Relaxed structures from a DFT study of a vacancy of O next to interstitial H in Sc2O3 (Ia-3)

They can include metastable forms, forms that only their symmetry keeps from distorting, and reference structures, such as a clean host or a free molecule. Many lattices were held, and may come from another functional. Learned potentials proposed many of the starting structures, and made any amorphous part.

A supercell with the defect (1 H, 47 O and 32 Sc atoms, charge +1), relaxed in r2SCAN:
80
Lattice="0 9.8337 0 0 0 -9.8337 -9.8337 0 0" pbc="T T T"
Sc -2.37 2.132 -9.762
Sc -7.379 2.8 -9.831
Sc -4.909 4.921 -9.832
Sc -2.453 7.028 -9.832
Sc -4.956 9.75 -9.766
Sc -9.831 9.819 -9.833
O -6.301 1.271 -8.899
O -3.517 3.624 -8.899
O -8.441 6.204 -8.893
O -1.392 8.547 -8.893
O -3.617 0.939 -8.516
O -0.925 1.398 -8.529
O -8.893 3.523 -8.54
O -6.202 3.968 -8.451
O -3.976 6.311 -8.545
O -5.862 8.425 -8.537
O -1.291 5.857 -8.448
O -8.544 8.893 -8.446
Sc -4.915 2.457 -7.738
Sc -9.832 7.369 -7.725
Sc -7.723 4.913 -7.376
Sc -2.805 4.916 -7.377
Sc -7.033 9.832 -7.36
Sc -2.106 9.825 -7.371
Sc -9.826 2.471 -7.005
Sc -4.912 7.364 -7.012
O -8.544 0.938 -6.304
O -1.29 3.976 -6.302
O -6.202 5.856 -6.312
O -3.628 8.907 -6.315
O -5.849 1.386 -6.207
O -3.973 3.516 -6.207
O -8.891 6.306 -6.206
O -0.94 8.445 -6.21
O -8.439 3.625 -5.851
O -3.522 6.207 -5.862
O -1.403 1.285 -5.847
O -6.301 8.545 -5.85
Sc -7.383 2.098 -4.923
Sc -2.453 2.811 -4.908
Sc -9.831 4.917 -4.916
Sc -4.909 4.928 -4.931
Sc -7.375 7.021 -4.917
Sc -2.45 7.715 -4.932
Sc -9.826 9.832 -4.922
Sc -4.918 9.829 -4.912
O -6.302 3.627 -3.987
O -1.384 6.209 -3.979
O -8.441 8.543 -3.977
O -3.527 1.295 -3.885
O -8.9 1.389 -3.625
O -0.943 3.53 -3.622
O -5.854 6.307 -3.629
O -3.965 8.428 -3.64
O -6.207 0.946 -3.522
O -3.633 3.987 -3.527
O -8.536 5.85 -3.522
O -1.281 8.888 -3.526
Sc -4.963 2.51 -2.872
Sc -9.82 7.361 -2.814
Sc -7.734 0.003 -2.458
Sc -7.022 4.922 -2.457
Sc -2.104 4.929 -2.458
Sc -2.763 9.776 -2.497
Sc -0.003 2.466 -2.107
Sc -4.92 7.374 -2.115
O -1.354 0.96 -1.369
O -8.528 3.97 -1.39
O -3.625 5.875 -1.391
O -6.206 8.898 -1.382
H -3.988 1.398 -1.278
O -5.819 3.485 -1.293
O -0.937 6.313 -1.291
O -8.899 8.442 -1.29
O -8.464 1.286 -0.938
O -1.38 3.635 -0.933
O -6.309 6.196 -0.943
O -3.53 8.591 -0.947
Sc -9.823 4.924 0
Sc -7.395 7.714 -0.007

A supercell with the defect (1 H, 47 O and 32 Sc atoms, charge +1), relaxed in HSE06:
80
Lattice="0 9.8337 0 0 0 -9.8337 -9.8337 0 0" pbc="T T T"
Sc -2.368 2.135 -9.76
Sc -7.379 2.798 -9.832
Sc -2.452 7.028 -9.832
Sc -4.956 9.748 -9.765
Sc -9.832 9.819 -9.831
O -6.3 1.27 -8.897
O -3.518 3.623 -8.895
O -8.442 6.205 -8.889
O -1.391 8.547 -8.889
O -3.617 0.943 -8.52
O -0.927 1.396 -8.527
O -8.889 3.525 -8.54
O -6.202 3.964 -8.454
O -3.973 6.308 -8.546
O -5.865 8.426 -8.535
O -1.29 5.86 -8.449
O -8.545 8.89 -8.448
Sc -4.915 2.457 -7.737
Sc -9.832 7.369 -7.723
Sc -7.722 4.913 -7.376
Sc -2.804 4.916 -7.376
Sc -7.034 9.831 -7.36
Sc -2.106 9.825 -7.37
Sc -9.826 2.47 -7.006
Sc -4.913 7.364 -7.013
O -8.543 0.941 -6.301
O -1.29 3.973 -6.299
O -6.203 5.858 -6.309
O -3.628 8.905 -6.313
O -5.852 1.383 -6.208
O -3.971 3.519 -6.208
O -8.889 6.303 -6.206
O -0.943 8.446 -6.21
O -8.441 3.624 -5.854
O -3.523 6.208 -5.865
O -6.3 8.544 -5.853
O -1.401 1.286 -5.849
Sc -7.385 2.099 -4.924
Sc -2.452 2.812 -4.909
Sc -9.831 4.917 -4.916
Sc -4.909 4.929 -4.932
Sc -7.375 7.022 -4.917
Sc -2.45 7.713 -4.932
Sc -9.827 9.831 -4.921
Sc -4.919 9.828 -4.913
O -6.302 3.628 -3.987
O -1.383 6.209 -3.976
O -8.442 8.542 -3.973
O -3.529 1.296 -3.885
O -8.898 1.386 -3.624
O -0.945 3.533 -3.621
O -5.856 6.305 -3.629
O -3.961 8.431 -3.64
O -6.207 0.95 -3.524
O -3.632 3.986 -3.532
O -8.535 5.853 -3.524
O -1.281 8.884 -3.527
Sc -4.964 2.512 -2.878
Sc -9.82 7.361 -2.812
Sc -7.733 0.002 -2.457
Sc -7.024 4.922 -2.458
Sc -2.104 4.928 -2.458
Sc -2.761 9.776 -2.499
Sc -0.003 2.466 -2.108
Sc -4.919 7.373 -2.117
O -1.359 0.964 -1.366
O -8.527 3.966 -1.388
O -3.624 5.88 -1.389
O -6.207 8.895 -1.378
H -3.991 1.398 -1.28
O -5.819 3.486 -1.296
O -0.939 6.309 -1.29
O -8.896 8.444 -1.29
O -3.532 8.593 -0.952
O -8.469 1.286 -0.94
O -1.378 3.635 -0.935
O -6.306 6.196 -0.947
Sc -9.823 4.923 0.001
Sc -4.909 4.92 0
Sc -7.394 7.712 -0.006

A supercell with the defect (1 H, 47 O and 32 Sc atoms, charge +1), relaxed in PBEsol:
80
Lattice="0 9.8337 0 0 0 -9.8337 -9.8337 0 0" pbc="T T T"
Sc -2.366 2.128 -9.758
Sc -7.379 2.805 -9.832
Sc -2.452 7.023 -9.832
Sc -4.957 9.746 -9.762
O -6.3 1.271 -8.897
O -3.519 3.624 -8.896
O -8.444 6.205 -8.891
O -1.39 8.547 -8.891
O -3.616 0.942 -8.517
O -0.924 1.394 -8.527
O -8.89 3.526 -8.54
O -6.202 3.965 -8.456
O -1.291 5.859 -8.451
O -3.975 6.307 -8.545
O -5.864 8.427 -8.534
O -8.544 8.891 -8.45
Sc -4.915 2.457 -7.744
Sc -9.832 7.369 -7.73
Sc -7.729 4.913 -7.376
Sc -2.811 4.916 -7.378
Sc -7.028 9.832 -7.359
Sc -2.101 9.824 -7.369
Sc -9.826 2.471 -7
Sc -4.912 7.364 -7.006
O -8.543 0.939 -6.301
O -1.291 3.974 -6.298
O -6.203 5.857 -6.309
O -3.628 8.906 -6.312
O -5.851 1.383 -6.208
O -3.972 3.52 -6.209
O -8.89 6.302 -6.207
O -0.942 8.447 -6.21
O -8.442 3.624 -5.853
O -3.524 6.208 -5.864
O -6.299 8.545 -5.852
O -1.4 1.286 -5.848
Sc -7.384 2.092 -4.924
Sc -2.453 2.817 -4.908
Sc -9.832 4.917 -4.916
Sc -4.909 4.928 -4.932
Sc -7.375 7.015 -4.917
Sc -2.451 7.72 -4.932
Sc -9.826 9.832 -4.922
Sc -4.918 9.829 -4.912
O -6.301 3.628 -3.989
O -1.382 6.209 -3.977
O -8.444 8.541 -3.975
O -3.53 1.297 -3.883
O -8.899 1.385 -3.625
O -0.945 3.533 -3.621
O -5.856 6.305 -3.629
O -3.963 8.432 -3.641
O -6.209 0.949 -3.526
O -3.633 3.988 -3.533
O -8.535 5.851 -3.526
O -1.282 8.885 -3.529
Sc -4.966 2.514 -2.88
Sc -9.821 7.36 -2.819
Sc -7.739 0.003 -2.458
Sc -7.017 4.922 -2.457
Sc -2.099 4.928 -2.458
Sc -2.766 9.777 -2.499
Sc -0.004 2.466 -2.102
Sc -4.919 7.375 -2.11
O -1.353 0.962 -1.365
O -8.528 3.968 -1.388
O -3.624 5.88 -1.389
O -6.208 8.896 -1.377
H -3.983 1.394 -1.277
O -5.82 3.49 -1.297
O -0.939 6.308 -1.291
O -8.897 8.444 -1.291
O -3.532 8.592 -0.951
O -8.467 1.286 -0.94
O -1.377 3.635 -0.934
O -6.306 6.197 -0.945
Sc -9.823 4.923 0
Sc -4.908 4.921 0
Sc -7.396 7.719 -0.008
Sc -9.831 9.818 0.001

A supercell with the defect (1 H, 47 O and 32 Sc atoms, charge +1), relaxed in RPBE:
80
Lattice="0 9.8337 0 0 0 -9.8337 -9.8337 0 0" pbc="T T T"
Sc -2.38 2.128 -9.771
Sc -7.38 2.8 -9.829
Sc -4.909 4.922 -9.831
Sc -2.454 7.03 -9.832
Sc -4.956 9.756 -9.773
O -6.311 1.269 -8.903
O -3.512 3.627 -8.904
O -8.433 6.201 -8.895
O -1.402 8.553 -8.897
O -3.623 0.939 -8.514
O -0.925 1.408 -8.535
O -8.897 3.516 -8.543
O -3.979 6.319 -8.549
O -5.858 8.419 -8.543
O -6.199 3.971 -8.441
O -1.287 5.855 -8.44
O -8.549 8.898 -8.44
Sc -4.916 2.458 -7.739
Sc -9.832 7.37 -7.726
Sc -7.724 4.914 -7.375
Sc -2.805 4.915 -7.378
Sc -7.031 9.832 -7.361
Sc -2.108 9.828 -7.372
Sc -9.827 2.471 -7.005
Sc -4.912 7.365 -7.011
O -8.548 0.936 -6.312
O -1.286 3.98 -6.308
O -6.198 5.852 -6.318
O -3.634 8.914 -6.323
O -5.845 1.394 -6.203
O -3.975 3.507 -6.203
O -8.895 6.314 -6.202
O -0.937 8.439 -6.208
O -3.513 6.204 -5.859
O -1.413 1.282 -5.844
O -8.429 3.629 -5.847
O -6.308 8.549 -5.847
Sc -7.381 2.098 -4.921
Sc -2.453 2.812 -4.906
Sc -9.831 4.917 -4.916
Sc -4.908 4.925 -4.929
Sc -7.374 7.02 -4.917
Sc -2.45 7.717 -4.932
Sc -9.826 9.832 -4.923
Sc -4.917 9.83 -4.911
O -6.306 3.626 -3.984
O -1.392 6.206 -3.982
O -8.432 8.546 -3.98
O -3.518 1.294 -3.883
O -8.903 1.397 -3.629
O -0.939 3.524 -3.625
O -5.849 6.313 -3.632
O -3.968 8.422 -3.644
O -6.2 0.942 -3.509
O -3.636 3.989 -3.516
O -8.537 5.845 -3.514
O -1.276 8.891 -3.518
Sc -4.956 2.503 -2.861
Sc -9.82 7.361 -2.815
Sc -7.736 0.003 -2.458
Sc -7.02 4.918 -2.457
Sc -2.104 4.93 -2.458
Sc -2.765 9.779 -2.494
Sc -0.004 2.466 -2.107
Sc -4.92 7.375 -2.116
O -1.352 0.961 -1.378
O -8.53 3.972 -1.397
O -3.629 5.877 -1.399
O -6.203 8.903 -1.392
H -3.983 1.396 -1.277
O -5.807 3.469 -1.28
O -0.934 6.321 -1.286
O -8.903 8.435 -1.287
O -8.459 1.283 -0.934
O -1.391 3.64 -0.932
O -6.317 6.191 -0.94
O -3.522 8.599 -0.944
Sc -9.824 4.924 0
Sc -7.394 7.715 -0.008
Sc 0.001 9.821 0.001
